C8H17Cl4N3O4Sn (Ima2) by r2SCAN+rVV10 -> Cl 3p electron count per atom (filled states) 5.5, occupied Cl 3p band center relative to the valence band maximum -1.19 eV
Y3FeIn3Ge2 (P-62m) by r2SCAN meta-GGA -> Y 4d electron count per atom (filled states) 2.1, occupied Y 4d band centre relative to E_F -2.38 eV, Fe 3d electron count per atom (filled states) 6.8, occupied Fe 3d band centre relative to E_F -2.02 eV, In 5s electron count per atom (filled states) 1.1, occupied In 5s band centre relative to E_F -6.13 eV
ZrNbPt4 (C2/m) by r2SCAN meta-GGA -> abs(C_Q) for Nb 11.6 MHz, highest ν_NQR(Nb) 1.89 MHz
CsBeP (C2/m) by r2SCAN with spin–orbit coupling -> valence-band spin splitting 0.00 meV, VB spin-splitting coefficient α 0.00 eV Å, spin-orbit-induced spin splitting in the conduction band 0.00 meV, CB spin-splitting coefficient α 0.00 eV Å